{"formula": "cubic SnNi6Y12", "sg": "Im-3", "xc": "DFT (r2SCAN)", "field gradient Vzz (Sn) [×10²¹ V/m²]": 0.00}
{"formula": "Sc2Co3Ga", "sg": "P63/mmc", "xc": "DFT (r2SCAN)", "nearest neighbours (Co–Co) [Å]": 2.38, "nearest neighbours (Co–Ga) [Å]": 2.54, "nearest neighbours (Sc–Co) [Å]": 2.89}
{"formula": "orthorhombic NpBiY2O8", "sg": "Cmmm", "xc": "DFT (r2SCAN)", "electrons per atom (filled shells, Y 4d)": 1.1, "band centre from the valence band top (filled shells, Y 4d) [eV]": -3.11, "electrons per atom (filled shells, Bi 6s)": 1.5, "band centre from the valence band top (filled shells, Bi 6s) [eV]": -8.32, "electrons per atom (filled shells, Bi 6p)": 1.1, "band centre from the valence band top (filled shells, Bi 6p) [eV]": -4.25}
{"formula": "Ba2Mg3In", "sg": "R-3m", "xc": "DFT (r2SCAN)", "shear modulus [GPa]": 16.3, "Young's modulus [GPa]": 40.5, "Poisson ratio": 0.24, "density [g/cm³]": 3.91, "hydrostatic bulk modulus [GPa]": 26.4, "universal anisotropy index": 0.04}
{"formula": "C7H7ClN4O", "sg": "P-1", "xc": "r2SCAN+rVV10", "electrons per atom (filled shells, C 2p)": 2.7, "band centre from the valence band top (filled shells, C 2p) [eV]": -5.34, "electrons per atom (filled shells, H 1s)": 0.7, "band centre from the valence band top (filled shells, H 1s) [eV]": -5.39, "electrons per atom (filled shells, O 2p)": 4.3, "band centre from the valence band top (filled shells, O 2p) [eV]": -4.81}
{"formula": "orthorhombic Sn3Au5Sr2", "sg": "Ibam", "xc": "DFT (r2SCAN)", "volume [Å³/atom]": 24.5}
{"formula": "triclinic C15H10Cl3HgN3O", "sg": "P-1", "xc": "r2SCAN+rVV10", "calculated least direct gap with spin-orbit coupling [eV]": 2.14}
{"formula": "hexagonal Al3Cu3Ni2", "sg": "P-62m", "xc": "DFT (r2SCAN)", "mean Bader basin volume (Ni) [Å³]": 18.4, "mean Bader basin volume (Cu) [Å³]": 14.3, "mean Bader basin volume (Al) [Å³]": 6.2}